Simulation summary

Task: estimate the r2SCAN result for a (211) slab of A15 trichromium silicide (non-spin-polarized).
Answer: workfunction 4.46 eV
In experiments on Cr3Si (phase not stated), the work function is 3.23 eV (1400 K, thermionic emission).

Q: What does r2SCAN give for a (10-10) slab of hexagonal Ru4Ir3 in P63/m?
A: The workfunction is 4.88 eV.

Task: estimate the r2SCAN result for a (120) slab of tetragonal Cr4Re in I4/m.
Answer: workfunction 4.12 eV

Task: estimate the r2SCAN result for a (120) slab of orthorhombic Ni5Pd2 in Ibam.
Answer: workfunction 4.67 eV

Q: What does r2SCAN give for the (001) surface of Cu3AlSe4 in I-42m?
A: The workfunction is 5.93 eV.

Task: estimate the r2SCAN result for a (10-10) slab of hexagonal Ti2GaO in P63/mmc.
Answer: workfunction 3.53 eV

Q: What does r2SCAN give for a (100) slab of tetragonal HfSnSe in P4/nmm?
A: The workfunction is 4.54 eV.

Q: What does r2SCAN give for a (210) slab of tetragonal Hf5Te4 in I4/m?
A: The workfunction is 3.41 eV.

Task: estimate the r2SCAN result for a (110) slab of cubic RhIr7 in Fm-3m.
Answer: workfunction 5.11 eV

Task: estimate the r2SCAN result for a (02-21) slab of trigonal Ir2Al3 in P-3m1.
Answer: workfunction 4.47 eV

Task: estimate the r2SCAN result for the (10-14) surface of CaNbN2 in R-3m.
Answer: workfunction 2.13 eV

Q: What does r²SCAN+rVV10 give for a (010) slab of orthorhombic Sc2CoAgSn2 in Pmc21?
A: The workfunction is 3.70 eV.